r²SCAN gives Ta₄Nb₂C₃ (space group P3m1) a formation energy of -0.69 eV per atom.

SevenNet-0 (machine-learned potential) predicts that alpha-NaSbS₂ (initial space group C2/c) has a formation energy of -0.68 eV per atom.

PBEsol+D3(BJ) gives AgSn (space group P4mm) (remark: doubtful: it includes the strain energy of another functional's geometry) a formation energy of 0.02 eV per atom.

PBEsol predicts that Y5NbZn6 (space group Immm) has a formation energy of -0.24 eV per atom.

LDA gives Rh2Cu4Al (space group C2/m) (remark: doubtful: it includes the strain energy of another functional's geometry) a formation energy of -0.20 eV per atom.

r²SCAN predicts that Cs₂CuIrI₆ (space group Fm-3m) has a formation energy of -0.87 eV per atom.

MACE-MPA-0 (machine-learned potential) gives Mg₂Ta₂O₇ (space group C2/m) a formation energy of -2.99 eV per atom.

HSE06 predicts that V₂Pd₃Au₃ (space group Fmmm) has a formation energy of -0.41 eV per atom.

SevenNet-l3i5 (machine-learned potential) gives LiTaO₃ (space group R-3c) a formation energy of -2.70 eV per atom. When LiTaO3 (hexagonal, R3c) is measured, the formation enthalpy is -1419.2 kJ/mol (298 K).

MS2 predicts that SrCaY₄O₈ (space group F-43m) (remark: doubtful: it includes the strain energy of another functional's geometry) has a formation energy of -3.43 eV per atom.

MACE-MPA-0 (machine-learned potential) predicts that TiMo₅Ir₂ (space group P-4m2) has a formation energy of -0.22 eV per atom.

LDA gives PbBi₂HfO₆ (space group R3) (remark: doubtful: it includes the strain energy of another functional's geometry) a formation energy of -2.06 eV per atom.

WC predicts that SrSi4O9 (space group P-6c2) (remark: doubtful: it includes the strain energy of another functional's geometry) has a formation energy of -2.85 eV per atom.

r2SCAN+D3(BJ) predicts that CaIn₂O₄ (space group I4/mmm) has a formation energy of -2.12 eV per atom.

r²SCAN predicts that MgTaRh₂ (space group P4/mmm) (remark: doubtful: it relaxed to a cell whose proportions differ from the given one's by over 8%) has a formation energy of -0.60 eV per atom.

r²SCAN gives Zr₂Ni₂GeSb (space group I-42d) a formation energy of -0.78 eV per atom.

r2SCAN+rVV10 predicts that MgZrCuRh (space group P-42m) has a formation energy of -0.40 eV per atom.

MACE-MPA-0 (machine-learned potential) predicts that ThCu₂As₂ (space group P-3m1) has a formation energy of -0.62 eV per atom.

SCAN predicts that Mg₃RuPd₂Pb₃ (space group P-62m) (remark: doubtful: it includes the strain energy of another functional's geometry) has a formation energy of -0.26 eV per atom.

SevenNet-l3i5 (machine-learned potential) predicts that FeCo3Zn4 (space group P4/mmm) has a formation energy of -0.02 eV per atom.

r²SCAN gives Cs₂KHfOF₅ (space group I4mm) a formation energy of -3.45 eV per atom.

r²SCAN gives KHf₃O₂ (space group Immm) a formation energy of -1.28 eV per atom.

r2SCAN+SOC predicts that V₂PdAu (space group P4/mmm) has a formation energy of -0.12 eV per atom.

MACE-MPA-0 (machine-learned potential) predicts that Mn₆RuPd (space group Pm-3) (remark: not the ground state) has a formation energy of 0.08 eV per atom.